Cs3MnO4 (I-42m), using the Cs3ReO4 cell parameters by r²SCAN0 → magnetic moment 0.25 Bohr magnetons per atom
Sb4MnSe8 (R-3m) by vdW-DF-cx → magnetic moment 0.30 Bohr magnetons per atom
RhCu5 (P2/m) by r2SCAN → magnetic moment 0.07 Bohr magnetons per atom
Cu3Au-type Ni3In, ferromagnetic by WC → magnetic moment 0.16 Bohr magnetons per atom